Formula	Space group	Functional	Remark	B/G	Longitudinal elastic wave velocity (vl) [km/s]	Sound velocity vT (shear mode) [km/s]	Average sound velocity [km/s]	Debye temp. [K]	Minimum lattice thermal conductivity [W/(m·K)]
PdAu2Sn4	R-3m	DFT-r2SCAN	metallic, and in good metals electrons carry most of the heat	5.09	3.26	1.29	1.46	153	0.40
Ba2GdNbO6	Fm-3m, No. 225	DFT-r2SCAN	-	1.87	6.10	3.41	3.80	454	1.2
SrSnS2	P21/c, No. 14	r²SCAN+rVV10	-	1.88	3.89	2.17	2.42	243	0.52
Heusler Fe2CrAl	-	DFT-r2SCAN	metallic, and in good metals electrons carry most of the heat	1.60	6.07	3.54	3.93	510	1.4
ZnInGaO4	Cmcm, No. 63	DFT-r2SCAN	-	2.77	6.34	3.13	3.51	458	1.3
PdCuAu6	P4/mmm	DFT-r2SCAN	metallic, and in good metals electrons carry most of the heat	6.02	3.37	1.24	1.41	165	0.50
FePd4Cu4	I4/mmm	DFT-r2SCAN	metallic, and in good metals electrons carry most of the heat	2.91	4.96	2.41	2.70	341	0.97
EuCo2As2	I4/mmm, No. 139	DFT-r2SCAN	metallic, and in good metals electrons carry most of the heat	1.59	4.37	2.56	2.84	330	0.80
Mg4RhAg2	R-3m, No. 166	DFT-r2SCAN	metallic, and in good metals electrons carry most of the heat	2.39	4.48	2.32	2.60	291	0.72
Ca2AgAu2Zn	Ibam	DFT-r2SCAN	metallic, and in good metals electrons carry most of the heat	3.12	3.29	1.56	1.76	186	0.45
CaMoB3	P21/m, No. 11	DFT-r2SCAN	metallic, and in good metals electrons carry most of the heat	1.28	8.59	5.32	5.86	773	2.1
CaCu4Ga	Cmmm, No. 65	DFT-r2SCAN	metallic, and in good metals electrons carry most of the heat	2.24	4.90	2.59	2.90	348	0.91
Zr5GaGe3	P63/mcm, No. 193	DFT-r2SCAN	metallic, and in good metals electrons carry most of the heat	1.58	5.72	3.35	3.71	414	0.97
Mg2Ti3O8	P63mc, No. 186	DFT-r2SCAN	-	2.19	8.09	4.31	4.81	646	1.9
FeIr	Pm-3m	DFT-r2SCAN	metallic, and in good metals electrons carry most of the heat	2.54	5.03	2.56	2.87	359	1.0
Na2S4O6·2H2O	C2	DFT-r2SCAN	-	1.97	3.91	2.15	2.40	301	0.81
Hf2TiCu4Si4	Immm, No. 71	DFT-r2SCAN	metallic, and in good metals electrons carry most of the heat	1.76	5.87	3.34	3.71	456	1.2
SrBiO2I	Cmcm, No. 63	DFT-r2SCAN	-	1.80	3.33	1.88	2.09	218	0.48
BaTiTeO6	P312, No. 149	DFT-r2SCAN	-	2.36	5.53	2.88	3.22	387	1.0
Y4Bi3P	Cmmm, No. 65	r²SCAN+rVV10	metallic, and in good metals electrons carry most of the heat	1.61	4.09	2.39	2.65	257	0.52
CsKNaBi	P-3m1, No. 164	r²SCAN+rVV10	-	1.53	2.49	1.47	1.63	139	0.25
Hf3N2	R-3c, No. 167	DFT-r2SCAN	metallic, and in good metals electrons carry most of the heat	1.62	5.49	3.19	3.54	440	1.1
TbRuB2	Pnma	DFT-r2SCAN	metallic, and in good metals electrons carry most of the heat	1.71	6.05	3.47	3.86	495	1.3
Li2Pb2CuB4O10	C2/c, No. 15	DFT-r2SCAN	-	1.92	4.60	2.55	2.84	369	1.0
La6RhP2S3	C2/m	r²SCAN+rVV10	metallic, and in good metals electrons carry most of the heat	1.90	4.85	2.70	3.01	301	0.64
Sr2SiS4	P21/m, No. 11	DFT-r2SCAN	-	2.07	4.43	2.40	2.68	274	0.61
VMo3	Fm-3m, No. 225	DFT-r2SCAN	metallic, and in good metals electrons carry most of the heat	2.36	6.56	3.41	3.82	461	1.2
NbIr8	I4/mmm, No. 139	DFT-r2SCAN	metallic, and in good metals electrons carry most of the heat	1.63	5.58	3.24	3.59	438	1.1
TiRh6Ga	P4/mmm, No. 123	DFT-r2SCAN	metallic, and in good metals electrons carry most of the heat	2.27	5.96	3.14	3.51	435	1.2
MoCrC	P21/c, No. 14	DFT-r2SCAN	metallic, and in good metals electrons carry most of the heat	1.68	6.97	4.01	4.46	587	1.6
La2Ni7Al3	P2/m	DFT-r2SCAN	metallic, and in good metals electrons carry most of the heat	2.43	5.29	2.73	3.05	367	0.97
LaWN3	R3c, No. 161	DFT-r2SCAN	-	3.19	5.26	2.47	2.78	353	1.0